Within r²SCAN with HSE06 band edges, a Sb dopant on a Te site (SbTe) in double perovskite Ba2CaTeO6 is found to have an emission FWHM at 300 K for electron capture in charge state 0 of 0.69 eV.
Within r²SCAN+rVV10 with HSE06 band edges, a Fe dopant on a Na site (FeNa) in CsNaTe [P4/nmm] is found to have an emission FWHM at 300 K for hole capture in charge state 0 of 0.32 eV.
Within HSE06, H on O's site in monoclinic HfO2 [P21/c] (site 4e at 0.43 0.17 0.66) is found to have an emission FWHM at 300 K for hole capture in charge state 0 of 0.64 eV.
A Se monovacancy (VSe) in W2MoTe2Se4 [P-6m2] (Wyckoff site 2h, x = 1/3, y = 2/3, z = 0.25) was studied in r²SCAN+rVV10 with HSE06 band edges, where its emission FWHM at 300 K for hole capture in charge state -1 equals 0.17 eV.
Within r²SCAN with HSE06 band edges, Lu vacancy in zircon-type LuVO4 [I41/amd] (remark: further charges may be stable) is found to have an emission FWHM at 300 K for electron capture in charge state -2 of 0.53 eV.
Within r²SCAN with HSE06 band edges, Co on Mg's site in Mg2OSe [Pmmn] (site 2a at 0.25 0.25 0.17) is found to have an emission FWHM at 300 K for hole capture in charge state -1 of 0.40 eV.
Al on Ti's site in Zn2Ti3O8 [P4332] was studied in r²SCAN with HSE06 band edges (remark: further charges may be stable), where its emission FWHM at 300 K for electron capture in charge state 0 equals 0.68 eV.
A Eu dopant on a La site (EuLa) in LaSiBO5 stillwellite [P31] was studied in r²SCAN with HSE06 band edges, where its emission FWHM at 300 K for electron capture in charge state 0 equals 0.61 eV.
Within r²SCAN with HSE06 band edges, an As dopant on a Si site (AsSi) in Be2GeSiP4 [I-4] is found to have an emission FWHM at 300 K for hole capture in charge state 0 of 0.25 eV.
A Bi-on-Y antisite defect (BiY) in YBi(PO4)2 [I-4m2] was studied in r²SCAN with HSE06 band edges (remark: further charges may be stable), where its emission FWHM at 300 K for hole capture in charge state -4 equals 0.58 eV.
Within r²SCAN with HSE06 band edges, O vacancy in ZnSb2O4 [P42/mbc] (site 8h at 0.14 0.4 0) (remark: further charges may be stable) is found to have an emission FWHM at 300 K for hole capture in charge state 0 of 0.48 eV.
A N dopant on an O site (NO) in dithorium oxide phosphate [Cmce] (on the 16g position, fractional coordinates 0.17, 0.18, 0.42) was studied in r²SCAN with HSE06 band edges, where its emission FWHM at 300 K for electron capture in charge state 0 equals 0.79 eV.
Within r²SCAN with HSE06 band edges, an O monovacancy (VO) in Ba2CaUO6 [C2/m] (Wyckoff position 8j (0.04, 0.26, 0.31)) (remark: further charges may be stable) is found to have an emission FWHM at 300 K for hole capture in charge state +1 of 0.57 eV.
Ni on Zr's site in Zr3SiO8 [I-42m] (site 4d at 0 0.5 0.25) was studied in r²SCAN with HSE06 band edges, where its emission FWHM at 300 K for electron capture in charge state -1 equals 0.62 eV.
A Ge dopant on an As site (GeAs) in LiAsSe2 [Cc] was studied in r²SCAN with HSE06 band edges, where its emission FWHM at 300 K for electron capture in charge state 0 equals 0.27 eV.
Within r²SCAN+rVV10 with HSE06 band edges, a Hg self-interstitial (Hg_{i}) in HgZnTe2 [P-4m2] (remark: further charges may be stable) is found to have an emission FWHM at 300 K for hole capture in charge state 0 of 0.26 eV.
Interstitial F in BaAg2PdF6 [C2/m] was studied in r²SCAN with HSE06 band edges (remark: further charges may be stable), where its emission FWHM at 300 K for electron capture in charge state 0 equals 0.58 eV.
Within r²SCAN+rVV10 with HSE06 band edges, a Zr dopant on a Sm site (ZrSm) in Na3SmBr6 [R-3] is found to have an emission FWHM at 300 K for hole capture in charge state 0 of 0.45 eV.
Within r²SCAN with HSE06 band edges, Mg on Sc's site in Ba3Sc(CO3)F7 [Cmcm] is found to have an emission FWHM at 300 K for electron capture in charge state 0 of 0.77 eV.
F on Se's site in CuBSeS [Cc] was studied in r²SCAN with HSE06 band edges, where its emission FWHM at 300 K for hole capture in charge state 0 equals 0.37 eV.
An I dopant on a Se site (ISe) in CsAs2Se3 [Pnma] (4c lattice site at (0.09, 0.25, 0.59) in reduced coordinates) was studied in r²SCAN+rVV10 with HSE06 band edges, where its emission FWHM at 300 K for hole capture in charge state 0 equals 0.34 eV.
Interstitial O in Mg4ZnO5 [C2/m] was studied in r²SCAN with HSE06 band edges (remark: further charges may be stable), where its emission FWHM at 300 K for hole capture in charge state -2 equals 0.84 eV.
A Si-on-Mg antisite defect (SiMg) in MgCdSi2As4 [I-4] was studied in r²SCAN with HSE06 band edges, where its emission FWHM at 300 K for electron capture in charge state +2 equals 0.29 eV.
Within r²SCAN+rVV10 with HSE06 band edges, Sn on In's site in ScInS3 [Cmc21] is found to have an emission FWHM at 300 K for hole capture in charge state -1 of 0.47 eV.